{"compound": "AlB2-type ScB2", "space_group": "P6/mmm", "method": "DFT (LDA)", "density of electronic states g(E) within roughly 0.4 eV on either side of the Fermi level [states/eV per atom]": 0.293}
{"compound": "InAuCo", "space_group": "#74", "method": "rVV10", "density of electronic states g(E) within roughly 0.2 eV on either side of the Fermi level [states/eV per atom]": 0.868}
{"compound": "Lu3YO8", "space_group": "#8", "method": "HSE06+BSE", "remark": "doubtful", "binding energy of the lowest Q = 0 exciton [eV]": 1.556, "spectral position of the lowest-energy bright exciton [eV]": 4.276, "refractive index n at 589 nm with electron-hole interaction": 2.028}
{"compound": "Ni3IrZr2", "space_group": "#166", "method": "DFT (r2SCAN)", "density of electronic states g(E) within roughly 0.2 eV on either side of the Fermi level [states/eV per atom]": 0.806}